DFT results

* Ti(CH3)2Cp2 adsorbed on Si-terminated C54-TiSi2(111) precovered with 17.6 Ti per nm², supercell area of 1.82 nm²: rev-vdW-DF2 (remark: the program warned about an electronic state; it may split as it lands) Bader charge on the adsorbate (net) -2.67 e, change in surface work function after adsorption -0.25 eV, highest harmonic vibrational frequency of the adsorbate 3151 cm⁻¹
* SiMe2(NMe2)2 adsorbed on Co(0001), with a full layer of H in fcc hollows, not dissociated, surface concentration 1.19E14 cm-2: r²SCAN+rVV10 (remark: at best metastable, as a reacted form is lower in r2SCAN+rVV10) Bader charge on the adsorbate (net, positive for electron loss) 0.02 e, Φ(with adsorbate) − Φ(without adsorbate) -0.45 eV, modulus of the adsorbate's Hirshfeld-projected spin magnetic moment 0.01 μB
* MoO₂ adsorbed on Si-precovered Mo(110) with 16.9 Si atoms per nm², supercell area of 1.12 nm²: rev-vdW-DF2 Bader charge on the adsorbate (net) -0.83 e, change in surface work function after adsorption 0.42 eV, highest harmonic vibrational frequency of the adsorbate 948 cm⁻¹
* aniline adsorbed on fluorinated bixbyite In2O3(111), with 3.4 bridging F per nm², not dissociated, surface concentration 0.56E14 cm-2: r²SCAN+rVV10 Bader charge on the adsorbate (net, positive for electron loss) 0.17 e, ΔE_vac on adsorption -0.55 eV
* Ir(MeCp)(cod) adsorbed on Ir(111) precovered with 0.6 (MeCp) per nm², 1.61 nm² cell, cod: 1,5-cyclooctadiene: rev-vdW-DF2 Bader charge on the adsorbate (net) 0.13 e, change in surface work function after adsorption -0.60 eV, highest harmonic vibrational frequency of the adsorbate 3149 cm⁻¹
* Ru(acac)3 adsorbed on Ru(0001) precovered with 5.7 NH per nm², 1.59 nm² cell, acac: acetylacetonate: rev-vdW-DF2 Bader charge on the adsorbate (net) -1.10 e, change in surface work function after adsorption -0.40 eV, highest harmonic vibrational frequency of the adsorbate 3100 cm⁻¹
* NbCl5 adsorbed on bare cubic TaN(100), distorted, coverage 0.65 per nm², intact: r²SCAN+rVV10 (remark: distant slab atoms move, so it may depend on the cell's size; the thin slab distorts; the surface is metastable, as it has a lower form) Bader charge on the adsorbate (net, positive for electron loss) -1.43 e, Φ(with adsorbate) − Φ(without adsorbate) 1.47 eV
* SiMe3(NMe2) adsorbed on Si0.5Ge0.5(100), with OH on each dimer's Si and H on its Ge, on alternate sides of the row, not dissociated, surface concentration 0.82E14 cm-2: r²SCAN+rVV10 (remark: one random arrangement of the alloy) Bader charge on the adsorbate (net, positive for electron loss) 0.08 e, ΔE_vac on adsorption -0.53 eV
* hexafluoroacetylacetone (enol) adsorbed on dried amorphous SiO2, with strained, exposed Si and 1.4 free OH per nm², coverage 0.69 per nm², intact: r²SCAN+rVV10 (remark: one small patch, and a learned potential made the glass; the surface is metastable, as it has a lower form; at best metastable, as a reacted form is lower in r2SCAN+rVV10) Bader charge on the adsorbate (net, positive for electron loss) -0.01 e, ΔE_vac on adsorption -0.12 eV
* CHOH adsorbed on Al/Sc-terminated Al3Sc(111): rev-vdW-DF2 Bader charge on the adsorbate (net) -1.39 e, ΔΦ_ads at an area of 1.16 nm² per adsorbate -0.28 eV, highest harmonic vibrational frequency of the adsorbate 3555 cm⁻¹
* CH₃CHC adsorbed on the Si-terminated TaSi₂(101̄2) surface: rev-vdW-DF2 Bader charge on the adsorbate (net) -1.42 e, ΔΦ_ads at an area of 1.53 nm² per adsorbate -0.29 eV, highest harmonic vibrational frequency of the adsorbate 3017 cm⁻¹
* TiN(111) with 1 ML NH on the next N sites and adsorbed CO, not dissociated, surface concentration 1.08E14 cm-2: r²SCAN+rVV10 (remark: an idealized termination; a bond of the surface opens) Bader charge on the adsorbate (net, positive for electron loss) 0.84 e, Φ(with adsorbate) − Φ(without adsorbate) 0.39 eV
* CF₃ on clean W(110), not dissociated, surface concentration 0.88E14 cm-2: r²SCAN+rVV10 (remark: at best metastable, as a reacted form is lower in r2SCAN+rVV10) Bader charge on the adsorbate (net, positive for electron loss) -0.72 e, Φ(with adsorbate) − Φ(without adsorbate) 0.02 eV, modulus of the adsorbate's Hirshfeld-projected spin magnetic moment 0.00 μB
* adsorbed Mo(HF)NF on β-phase Mo₂N(001) with a mixed Mo–N termination: rev-vdW-DF2 (remark: some starts fell apart, so it may be short-lived) Bader charge on the adsorbate (net) -0.88 e, ΔΦ_ads at an area of 1.08 nm² per adsorbate 0.28 eV, highest harmonic vibrational frequency of the adsorbate 2562 cm⁻¹
* adsorbed SiH₂OC(CH₃)(CHC(CH₃)(O)) on NiSi(111) with Ni/Si termination: rev-vdW-DF2 Bader charge on the adsorbate (net) -2.39 e, ΔΦ_ads at an area of 1.16 nm² per adsorbate -0.16 eV, highest harmonic vibrational frequency of the adsorbate 3059 cm⁻¹
* Cu(CF3C(O)CC(CF3)O)(cod) adsorbed on Cu(111), cod: 1,5-cyclooctadiene: rev-vdW-DF2 (remark: some starts fell apart, so it may be short-lived) Bader charge on the adsorbate (net) -0.65 e, ΔΦ_ads at an area of 1.41 nm² per adsorbate -0.49 eV, highest harmonic vibrational frequency of the adsorbate 3075 cm⁻¹
* SiH₃(NiPr₂) adsorbed on Si(111)-(1×1)-H with monolayer H termination of the top Si atoms, not dissociated, surface concentration 0.87E14 cm-2: r²SCAN+rVV10 Bader charge on the adsorbate (net, positive for electron loss) 0.00 e, ΔE_vac on adsorption -0.26 eV
* Ru(acac)3 adsorbed on hydroxylated monoclinic HfO2(-111), with 2.3 terminal OH and 2.3 bridging OH per nm², not dissociated, surface concentration 0.57E14 cm-2: r²SCAN+rVV10 (remark: partly dissociated, with a bond stretched by over 18%) Bader charge on the adsorbate (net, positive for electron loss) -0.11 e, ΔE_vac on adsorption -1.12 eV, modulus of the adsorbate's Hirshfeld-projected spin magnetic moment 0.94 μB
* atomic Si surface species on the Al-terminated (110) face of Al₃Ti: rev-vdW-DF2 Bader charge on the adsorbate (net) -1.34 e, ΔΦ_ads at an area of 1.4 nm² per adsorbate 0.06 eV, highest harmonic vibrational frequency of the adsorbate 263 cm⁻¹
* CoH(tmeda)Cl adsorbed on Al/Co-terminated CoAl(110), tmeda: tetramethylethylenediamine: rev-vdW-DF2 (remark: the program warned about an electronic state; some starts fell apart, so it may be short-lived) Bader charge on the adsorbate (net) -0.60 e, ΔΦ_ads at an area of 1.6 nm² per adsorbate -1.42 eV, highest harmonic vibrational frequency of the adsorbate 3049 cm⁻¹
* Ir(acac)(CO) adsorbed on Si-terminated IrSi(011) (axes b < a < c), acac: acetylacetonate: rev-vdW-DF2 Bader charge on the adsorbate (net) -1.74 e, ΔΦ_ads at an area of 1.57 nm² per adsorbate -0.37 eV, highest harmonic vibrational frequency of the adsorbate 3063 cm⁻¹
* NH₂ adsorbed on the amorphous Al₂O₃ surface carrying 7.2 OH per square nanometre, not dissociated, surface concentration 0.90E14 cm-2: r²SCAN+rVV10 (remark: one small patch, and a learned potential made the glass; the surface is metastable, as it has a lower form) Bader charge on the adsorbate (net, positive for electron loss) -0.04 e, ΔE_vac on adsorption -0.58 eV, modulus of the adsorbate's Hirshfeld-projected spin magnetic moment 0.88 μB
* cyclo[CCHCHCHCH](ads) on Rh(211): rev-vdW-DF2 Bader charge on the adsorbate (net) -0.36 e, ΔΦ_ads at an area of 1.07 nm² per adsorbate -0.55 eV, highest harmonic vibrational frequency of the adsorbate 3061 cm⁻¹
* O₂(ads) on β-Si₃N₄(0001), surface termination 6.0 NH₂/nm² + 6.0 NH/nm², not dissociated, surface concentration 0.67E14 cm-2: r²SCAN+rVV10 Bader charge on the adsorbate (net, positive for electron loss) -0.02 e, ΔE_vac on adsorption 0.03 eV, modulus of the adsorbate's Hirshfeld-projected spin magnetic moment 1.98 μB